Task: estimate the r²SCAN+rVV10 result for a substrate-free Hf0.5Zr0.5O2 film 7 cation layers thick, cut parallel to the (101) plane of the non-polar Pbcn crystal (orientation given in the axes of a 4.9 × 5.7 × 5.2 Å cell, Hf planes alternating with Zr planes, both faces clean) (remark: the same calculation in HSE06 missed its lab check; the k-mesh can miss a band edge).
Answer: ionisation energy (from the bulk band edge, mean of both faces) 7.07 eV

Q: What does r²SCAN+rVV10 give for an isolated slab with 6 metal-atom layers built from bulk ferroelectric Pca21 HfO2 in the (001) orientation (without surface passivation, polar axis along [001], surfaces designated by the film's polarization as cut) (remark: not checked against measurements; the film left that phase as it relaxed, and what it became depends on the search; the k-mesh can miss a band edge)?
A: The ionisation energy (polarization's positive face) is 7.43 eV, the ionisation energy (polarization's negative face) is 7.43 eV, the electron affinity (polarization's positive face) is 3.20 eV, the electron affinity (polarization's negative face) is 3.20 eV and the calculated band gap (counting any surface states) is 4.22 eV.